| compound | space group | system | method | electronic density of states near the Fermi level (within about 0.4 eV) [states/eV per atom] |
|---|---|---|---|---|
| Ir₇Ru | Fm-3m, no. 225 | platinum-on-iridium substitution (next to 12 Ir), 1 of 28 replaced | HSE06 hybrid DFT | 0.722 |